a-HfO2 functionalized with OH at 6.7 groups/nm², B atom (bonded to 3 Cl, and to O of the surface) of intact adsorbed BCl3, coverage 0.84 per nm²
functional: PBEsol ΔSCF on r2SCAN+rVV10 geometries
remark: its lab check passed, but had no case like this; one small patch, and a learned potential made the glass; a bond of the surface opens
B 1s core-level binding energy (CLBE, from the surface's pre-adsorption vacuum level, aligned to one measured peak): 197.39 eV

polar orthorhombic (Pca21) HfO2 with Si on 12.5% of the cation sites, with the dopants filling adjacent cation planes in turn, normal to the polar phase's a axis, stress-free, Hf28Si4O64 cell, uniform polarization reversal with the polar and spacer layers swapping roles
functional: r2SCAN+rVV10
remark: this method missed its lab check; real films switch at far lower fields
theoretical intrinsic coercivity from the steepest slope of the polarization-reversal path, forward: 13.8 MV/cm
intrinsic Ec from the steepest slope of the path (backward): 16.4 MV/cm

ZnO (zinc oxide), Pt-on-Zn substitution, charge +1, spin 1/2, about Cs symmetry, nucleus: Zn with 4 O at 1.96 to 2.01 Å, 3.05 Å from the atom with the most spin, mean of 2 alike
functional: DD-PBE0 on HSE06 geometries
remark: the isotropic part lacks core polarization
a_iso(⁶⁷Zn): -7.27 MHz
⁶⁷Zn anisotropic hyperfine constant b (A∥ = a + 2b): -0.70 MHz

a-SiO2 functionalized with OH at 4.1 groups/nm², Zr atom (in C11H24N3Zr; bonded to 3 N and 5 C, and to O of the surface) of reacted ZrCp(NMe2)3 (turned into C11H24N3Zr (with H from the slab, on O)), coverage 0.69 per nm²
functional: r2SCAN on r2SCAN+rVV10 geometries
remark: one small patch, and a learned potential made the glass; the surface is metastable, as it has a lower form; other products may be lower
Zr Bader charge (ground state): 2.35 e
Bader charge of Zr with the core hole (hole charge included): 2.25 e
gain in QTAIM electron population of the adsorbate due to the core hole (exaggerates the charge transfer): 0.12